[r2SCAN] Sr2Mg2ON2 in No. 166: magnetic moment per atom = 0.00 μB/atom
[r2SCAN] YAgTe2 in No. 166: magnetic moment per atom = 0.00 μB/atom